First-principles data

Q: What does DFT (LDA) give for a neutral Co interstitial in MoCoNi3Si7 (space group R3m) (36-atom cell, chemical potentials of the pure elements) (remark: doubtful: it includes the strain energy of another functional's geometry)?
A: The energy of formation is -1.0 eV.

Task: estimate the DFT-PBEsol result for neutral antisite Se on the Ge sublattice in a sheet of GeSSe (in-plane strain ε_xx = ε_yy = -1%, 36 atoms per cell, elemental reference states).
Answer: energy of formation 1.0 eV

Q: What does DFT-PBEsol give for the neutral Pb vacancy in ordered PbS0.5Se0.5 (space group R-3m) (28-atom cell, chemical potentials of the pure elements)?
A: The energy of formation is 2.3 eV.

Q: What does rev-vdW-DF2 give for a neutral Mo vacancy in 3R-MoS2 (space group R3m) (under -1% of biaxial strain in the (0001) plane, 36-atom cell, Mo-rich)?
A: The energy of formation is 7.1 eV.

Q: What does TPSS give for the neutral Te vacancy (site 2 of 5) in ordered Cd0.8Zn0.2Te (space group Cm) (30-atom cell, chemical potentials of the pure elements) (remark: doubtful: it includes the strain energy of another functional's geometry)?
A: The energy of formation is 2.3 eV.

Q: What does DFT-r2SCAN give for neutral antisite Sc on the Ga sublattice in ordered Sc0.5Ga0.5N (space group Cm) (+1% biaxial (11-20) strain, 32-atom supercell, elemental reference states) (remark: doubtful: it includes the strain energy of another functional's geometry)?
A: The energy of formation is -3.0 eV.

Task: estimate the DFT-PBEsol result for neutral antisite Ta on the Hf sublattice in HfTa2C3 (space group P-3m1) (24-atom cell, chemical potentials of the pure elements).
Answer: energy of formation 0.9 eV

Q: What does DFT (LDA) give for neutral antisite Cd on the Pb sublattice (site 1 of 4) in Pb4CdSTe4 (space group Cm) (30-atom cell, chemical potentials of the pure elements)?
A: The energy of formation is 0.3 eV.

Q: What does DFT-PBEsol give for the neutral H interstitial in K2PdC2 (space group P-3m1) (30-atom cell, chemical potentials of the pure elements) (remark: doubtful: it includes the strain energy of another functional's geometry)?
A: The energy of formation is 0.6 eV.

Q: What does PET-OMAD-S (machine-learned potential) give for the neutral Zr vacancy (next to 4 C and 2 N) in Zr4C3N (space group Pm-3m) (32-atom cell, chemical potentials of the pure elements)?
A: The energy of formation is 7.6 eV.

Task: estimate the PET-OMAD-S (machine-learned potential) result for a neutral Zr-on-Ti antisite in Zr3TiN4 (space group Pm-3m) (32-atom cell, from the pure elements).
Answer: energy of formation -0.4 eV

Task: estimate the DFT-PBE result for a neutral Ge interstitial in SnGeSi10 (space group Cm) (36-atom cell, chemical potentials of the pure elements) (remark: doubtful).
Answer: energy of formation 3.3 eV